Calculated properties

According to r²SCAN, Ba4Ge5Si2 (space group P2/m) has an E_form of -0.51 eV/atom.